Calculated properties

1. C9 Ca9 Se2 Te1 (P-62m): HSE06 (remark: doubtful: it includes the strain energy of another functional's geometry) formation energy referenced to the P-6m2 phases of Ca3SeC3 and Ca3TeC3 2.236 meV/atom